| Crystal | Case | Theory | Remark | Result |
|---|---|---|---|---|
| a 2-atom Ru cluster on α-cristobalite SiO2(101) with 4.9 NH2 per nm² | unreacted with the surface | r²SCAN+rVV10 | this method missed its lab check; the surface is metastable, as it has a lower form | energy of the heaped or upright form less the flat-lying form 0.28 eV |
| BuPO3H2 adsorbed on bare TiN(100) | coverage 0.56 per nm², intact | r²SCAN+rVV10 | at best metastable, as a reacted form is lower in r2SCAN+rVV10 | surface preparation energy (distortion to the adsorption geometry) 0.99 eV; distortion energy of the adsorbate, E_dist,ads 4.36 eV; adsorbate-slab interaction energy, excluding deformation energies -7.14 eV; E_c^nl contribution to E_ads -0.57 eV |
| CH3N(CH2)CH2 on the mixed aluminum/rhodium-terminated RhAl (110) surface | - | r²SCAN+rVV10//rev-vdW-DF2 | the same calculation in rev-vdW-DF2 missed its lab check | formation energy taking CH4(g), NH3(g) and H2(g) as reference states 2.83 eV |
| wurtzite GaN with 33.3% Y on the cation sublattice | (0001) film, +3% biaxial strain, one Ga32Y16N48 SQS | DFT-PBEsol | not checked against measurements | unit-cell parameter a 3.499 angstrom; lattice parameter c 5.122 angstrom |